Calculated properties

We ran DFT (PBEsol) on (Zn, Si)-codoped w-GaN with Zn on 16.7% and Si on 16.7% of cation sites (+2% biaxially strained (0001) film, disorder represented by a single Ga₃₂Zn₈Si₈N₄₈ SQS, concerted polarization flip through the flat-layered hexagonal structure) (remark: the same calculation in r2SCAN+rVV10 missed its lab check; real films switch at far lower fields) and found that its intrinsic coercive field from the path's steepest slope (forward) is 37.7 MV/cm and its intrinsic coercive field from the path's steepest slope (backward) is 37.6 MV/cm.

We ran r2SCAN+rVV10 on wurtzite AlN with Mg on 25% of the cation sites and V on 12.5% of the cation sites (stress-free, one quasi-random Al30Mg12V6N48 cell, uniform polarization reversal through the layered hexagonal structure) (remark: this method missed its lab check; real films switch at far lower fields) and found that its intrinsic coercive field from the path's steepest slope (forward) is 15.5 MV/cm and its intrinsic coercive field from the path's steepest slope (backward) is 15.3 MV/cm.

We ran DFT (PBEsol) on polar orthorhombic (Pca21) Hf₀.₅Zr₀.₅O₂ with Sr on 3.12% of the cation sites and compensating vacancies on 1.56% of the O sites (film orientation (001), biaxial strain 0%, one Zr₁₆Hf₁₅SrO₆₃ SQS, switching path: uniform, via tetragonal) (remark: the same calculation in r2SCAN+rVV10 missed its lab check; real films switch at far lower fields) and found that its intrinsic coercive field from the path's steepest slope (forward) is 11.2 MV/cm and its intrinsic coercive field from the path's steepest slope (backward) is 7.8 MV/cm.

When (Zn, W)-codoped w-AlN with Zn on 12.5% and W on 4.17% of cation sites (zero stress, single Al₄₀Zn₆W₂N₄₈ SQS, homogeneous polarization switching via the nonpolar h-BN-like phase) is calculated with DFT (PBEsol) (remark: the same calculation in r2SCAN+rVV10 missed its lab check; real films switch at far lower fields), the intrinsic coercive field from the path's steepest slope (forward) is 20.8 MV/cm and the intrinsic coercive field from the path's steepest slope (backward) is 20.8 MV/cm.

We ran DFT (PBEsol) on polar orthorhombic (Pca21) ZrO₂ with S on 1.56% of the anion sites (Zr₃₂O₆₃S simulation cell under stress-free conditions, homogeneous 180° switching through the Pbcm structure with oxygen crossing the metal-atom planes) (remark: the same calculation in r2SCAN+rVV10 missed its lab check; real films switch at far lower fields) and found that its intrinsic coercive field from the path's steepest slope (forward) is 13.1 MV/cm and its intrinsic coercive field from the path's steepest slope (backward) is 13.1 MV/cm.

We ran DFT (PBEsol) on polar orthorhombic HfO₂ (space group 29) with a cation-site Ce fraction of 6.25% ((001)-oriented film at +1% epitaxial strain, biaxial, one Hf₃₀Ce₂O₆₄ special quasirandom structure, uniform switching through the Pbcm phase, oxygen ions passing through the cation planes) (remark: the same calculation in r2SCAN+rVV10 missed its lab check; real films switch at far lower fields) and found that its intrinsic coercive field from the path's steepest slope (forward) is 16.9 MV/cm and its intrinsic coercive field from the path's steepest slope (backward) is 16.9 MV/cm.

When polar orthorhombic (Pca21) ZrO2 with Ce on 12.5% of the cation sites ((111) film at -2% biaxial strain, one quasi-random Zr28Ce4O64 cell, uniform polarization reversal with oxygen crossing the cation planes, through Pbcm) is calculated with DFT-LDA (remark: the same calculation in r2SCAN+rVV10 missed its lab check; real films switch at far lower fields), the intrinsic coercive field from the path's steepest slope (forward) is 13.3 MV/cm and the intrinsic coercive field from the path's steepest slope (backward) is 12.3 MV/cm.

When polar orthorhombic (Pca21) Hf₀.₅Zr₀.₅O₂ with Ga on 12.5% of the cation sites and compensating vacancies on 3.12% of the O sites ((001)-oriented film at 0% epitaxial strain, biaxial, one Hf₁₄Zr₁₄Ga₄O₆₂ special quasirandom structure, uniform switching through the Pbcm phase, oxygen ions passing through the cation planes) is calculated with DFT (PBEsol) (remark: the same calculation in r2SCAN+rVV10 missed its lab check; includes an atom's hop to another site; real films switch at far lower fields), the intrinsic coercive field from the path's steepest slope (forward) is 16.8 MV/cm and the intrinsic coercive field from the path's steepest slope (backward) is 13.2 MV/cm.

We ran DFT (PBEsol) on Ge- and Ti-codoped o-ZrO₂ (Pca2₁), Ge at 3.12% and Ti at 3.12% of the cation sublattice (no applied stress, one quasirandom Zr₃₀GeTiO₆₄ supercell, single-domain homogeneous reversal by way of the T phase (P4_2/nmc)) (remark: the same calculation in r2SCAN+rVV10 missed its lab check; real films switch at far lower fields) and found that its intrinsic coercive field from the path's steepest slope (forward) is 7.4 MV/cm and its intrinsic coercive field from the path's steepest slope (backward) is 8.1 MV/cm.

When polar orthorhombic (Pca21) ZrO2 with Y on 6.25% of the cation sites and V on 6.25% of the cation sites (stress-free, one quasi-random Zr28Y2V2O64 cell, uniform polarization reversal with the polar and spacer layers swapping roles) is calculated with r2SCAN meta-GGA (remark: the same calculation in r2SCAN+rVV10 missed its lab check; real films switch at far lower fields), the intrinsic coercive field from the path's steepest slope (forward) is 6.1 MV/cm and the intrinsic coercive field from the path's steepest slope (backward) is 4.7 MV/cm.

When polar orthorhombic (Pca21) Hf0.5Zr0.5O2 with Sc on 3.12% of the cation sites and H on 1.56% of the anion sites (stress-free, one quasi-random Zr16Hf15ScO63H cell, uniform polarization reversal with oxygen crossing the cation planes, through Pbcm) is calculated with r2SCAN+rVV10 (remark: this method missed its lab check; real films switch at far lower fields), the intrinsic coercive field from the path's steepest slope (forward) is 15.2 MV/cm and the intrinsic coercive field from the path's steepest slope (backward) is 15.1 MV/cm.

We ran DFT (PBEsol) on Al₀.₇₅Sc₀.₂₅N (wurtzite), Zr content 6.25% of cation sites, compensating cation vacancies 2.08% of cation sites (-3% biaxially strained (0001) film, disorder represented by a single Al₃₂Sc₁₂Zr₃N₄₈ SQS, concerted polarization flip through the flat-layered hexagonal structure) (remark: the same calculation in r2SCAN+rVV10 missed its lab check; real films switch at far lower fields) and found that its intrinsic coercive field from the path's steepest slope (forward) is 28.2 MV/cm and its intrinsic coercive field from the path's steepest slope (backward) is 28.3 MV/cm.